First-principles data

| Formula | Functional | Remark | log10 of the doping limit per cubic centimeter |
|---|---|---|---|
| Cu2O doped to 10^15 cm⁻³ with strontium, grown at 860 °C in 10^0 bar of hydrogen with the anion chemical potential a fraction 1 of the way from the anion-poor to the anion-rich limit, and subsequently annealed at 500 °C | Our DFT code (r2SCAN) | hydrogen from H2 or its compound with the anion, whichever gives it the lower chemical potential; in holes, at the solubility limit | 20.23 |
| ZnSe:Ag ([Ag] = 10^17 cm⁻³, growth temperature 800 °C, anion share 0) | VASP (PBEsol with hybrid band edges) | in holes, at the solubility limit | 12.34 |
| ZnTe with 10% CdTe, doped with 10^17.05 cm⁻³ P, grown at 750 °C with anion share 0 and 10^0 bar of hydrogen, annealed at 400 °C | Our DFT code (r2SCAN) | in holes, at the solubility limit | 19.99 |
| WS2, doped with 10^20.27 cm⁻³ Nb, grown at 900 °C with anion share 0.4 | HSE06 defect energies with mass action | in holes, at the solubility limit | 19.75 |
| GeSi grown at 900 °C with 10% Si and Ga doping of 10^19.92 cm⁻³ | VASP (PBEsol) | in holes, at the solubility limit | 20.93 |
| SnS:Na ([Na] = 10^18.6 cm⁻³, growth temperature 400 °C, anion share 1) | Our DFT code (r2SCAN) | in holes, at the solubility limit | 20.31 |
| ZnTe:Li ([Li] = 10^19.4 cm⁻³, growth temperature 800 °C, anion share 1) | Our DFT code (r2SCAN) | in holes, at the solubility limit | 20.32 |
| MgTe:Na ([Na] = 10^17.65 cm⁻³, growth temperature 325 °C, anion share 1) | Our DFT code (r2SCAN) | in holes, at the solubility limit | 15.65 |